- YAl2 (Cmmm): DFT-r2SCAN volume 20.8 Å³/atom
- Sc$_4$AsSe$_2$ (Cmcm): DFT-r2SCAN volume 21.0 Å³/atom
- Ba$_3$Y$_2$O$_6$ (I4/mmm): DFT-HSE06 volume 18.6 Å³/atom
- Bi$_8$CuAl$_7$(BO$_3$)$_{16}$ (P1): DFT-r2SCAN volume 13.3 Å³/atom
- ZrMoN$_2$ (P6$_3$/mmc): DFT-r2SCAN volume 10.9 Å³/atom
- YSc$_2$S$_4$ (C2/m): DFT-r2SCAN volume 21.6 Å³/atom
- MgNi$_6$Ga$_6$ (P6/mmm): DFT-r2SCAN volume 13.1 Å³/atom
- Pt$_{13}$B$_2$ (P$\bar{1}$): DFT (LDA) volume 14.6 Å³/atom
- TiGe$_4$O$_{10}$ (P$\bar{1}$): DFT-HSE06 volume 9.5 Å³/atom
- Mo$_2$NiP (C2/m): DFT-r2SCAN volume 13.0 Å³/atom
- ordered MoSe$_{0.5}$S$_{1.5}$ (P2$_1$/m): r2SCAN+rVV10 volume 18.8 Å³/atom
- ZnIn$_3$AsSe$_4$ (P1): r2SCAN+rVV10 volume 27.3 Å³/atom